DFT results

Formula	Space group	Case	Theory	Remark	Result	measured
Al1 Co1 Mn2	F-43m	Au at the Al position (Au<sub>Al</sub>), 1 in every 8 substituted	DFT-HSE06	doubtful: the moment doesn't fit the electron count, so bands are partly filled on this k-mesh	calculated gap between filled and empty levels 0.000 eV; net spin moment of the cell 65.25 μB; largest spin moment on one atom 3.772 μB	-
Fr1 Hg1 Li1 Se2	I-4m2	Bi at the Se position (Bi<sub>Se</sub>), 1 in every 10 substituted	HSE12s	-	calculated widest gap near the Fermi level 1.095 eV; calculated gap between filled and empty levels 1.095 eV; net spin moment of the cell 1 μB; largest spin moment on one atom 0.399 μB	-
Mg1 S3 Te1 Zn3	P3m1	neutral Te on the S site (Te<sub>S</sub>) (site 3 of 6), simulation box of 48 atoms	SCAN0	-	calculated widest gap near the Fermi level 2.418 eV; calculated gap between filled and empty levels 2.418 eV	-
Ag1 Ca3 Mg2	P4/mmm	In at the Mg position (In<sub>Mg</sub>), 1 in every 8 substituted	r²SCAN+rVV10	-	density of states within about 0.4 eV of the Fermi level 0.688 states/eV per atom	-
Au1 Co1 S2	R-3m	(10-10) face, 4.8 Å slab	PET-OMat-S (machine-learned potential)	-	surface energy 0.70 J/m2	-
Ag2CdI4	I-42m	-	DFT-PBEsol	-	calculated smallest direct gap 1.658 eV	-
Ag1 La2 Ni4 Si3	P-4m2	neutral Ni on the La site (Ni<sub>La</sub>), simulation box of 30 atoms	DFT-HSE06	-	density of states within about 0.4 eV of the Fermi level 0.423 states/eV per atom	-
B1 HfC	-	Gd at the Hf position (Gd<sub>Hf</sub>), 1 in every 16 substituted	PBEsol+SOC	-	density of states within about 0.4 eV of the Fermi level 0.158 states/eV per atom; net spin moment of the cell 6.846 μB; largest spin moment on one atom 6.686 μB; largest orbital moment on one atom, in size 0.002 μB	-
Ge1 Mn1 Ta1	P-62m	(10-10) face, 16.7 Å slab	DFT-HSE06	doubtful: it includes the strain energy of another functional's geometry	surface energy 2.35 J/m2	-
Co5 Pd3	I4/mmm	Ni at the Co position (Ni<sub>Co</sub>) (next to 8 Co and 4 Pd), 5% Ni substitution	DFT-PBEsol	-	lattice constant a 5.172 Å; lattice constant c 7.285 Å; mean distance from the doped site to its 12 nearest neighbours 2.592 Å; change in volume per atom 0.013 %	-
Ag1 Al1 Mo8 Nb4 Ti2	C2/m	-	PET-OMat-S (machine-learned potential)	-	bulk modulus 184 GPa	-
Cd1 S1 Se4 Zn4	I-4m2	neutral interstitial H (H<sub>i</sub>), simulation box of 30 atoms	r²SCAN+D4	-	net spin moment of the cell 0.969 μB; largest spin moment on one atom 0.118 μB	-
As4 Ga5 P1	Imm2	-	HSE06@PBE	-	calculated band gap 1.50 eV	GaP0.2As0.8 (alloy, F-43m): band gap = 1.67 eV (polycrystal, 1e+17 carriers per cm³, 300 K, direct, electroreflectance)
Au2 Mg1 Mn1	-	(110) surface slab, roughly 9 Å in thickness, outermost Mg sites occupied by Zn	DFT-HSE06	-	largest spin moment on one atom 4.630 μB	-
CrB-type ScSi	-	Ti at the Sc position (Ti<sub>Sc</sub>), 1 in every 14 substituted	vdW-DF	doubtful: it includes the strain energy of another functional's geometry	substitution energy 0.51 eV	-
Mo5 Ta4 W1	P4/mmm	(110) face, 4.5 Å slab	DFT-HSE06	-	calculated band gap 0.00 eV	-
Yb7Au3	P63mc	La substituting for Yb (site 1 of 3), 1 in 28	DFT-PBEsol	doubtful: two programs disagree under PBEsol	substitution energy 0.37 eV	-
GaSb	I-4m2	(100) surface, 13.6 Å film	DFT-r2SCAN	-	mean distance to the nearest neighbour 2.807 Å; distance between the film's outermost nuclei 11.21 Å; shortest distance between two atoms 2.788 Å	-
Cu1 Mn1 Sr1 Te3	P2<sub>1</sub>/m	(010) face, 8.3 Å slab	DFT-HSE06	-	density of states within about 0.2 eV of the Fermi level 0.224 states/eV per atom; spin polarisation near the Fermi level 97.73 %; largest spin moment on one atom 4.426 μB	-
C6 Mo1 Si5	P3m1	neutral Si-site vacancy (V<sub>Si</sub>) (site 1 of 5), 48 atoms per supercell, pure elements as reference	DFT-r2SCAN	-	defect formation energy 7.06 eV	-
Hg5 Mn2	P4/mbm	(100) face, 4.9 Å slab	HSEsol	doubtful: it includes the strain energy of another functional's geometry	surface energy 0.66 J/m2	-
Ag1 Mn1 Pt2	P4/mmm	neutral Pt on the Ag site (Pt<sub>Ag</sub>), simulation box of 32 atoms	DFT-r2SCAN	-	mean outward shift of the defect site's first shell of neighbours -0.019 Å; largest shift of a host atom 0.033 Å	-
B1 Fe1	Cmcm	Sb at the Fe position (Sb<sub>Fe</sub>), 1 in every 12 substituted	DFT-r2SCAN	-	density of states within about 0.4 eV of the Fermi level 0.515 states/eV per atom; spin polarisation near the Fermi level -39.05 %; net spin moment of the cell 19.45 μB; largest spin moment on one atom 2.208 μB	-
Ag2 Cu2 S4 Ti1	I-42m	Al at the Ti position (Al<sub>Ti</sub>), 1 in every 4 substituted	SevenNet-0 (machine-learned potential)	-	substitution energy 1.93 eV	-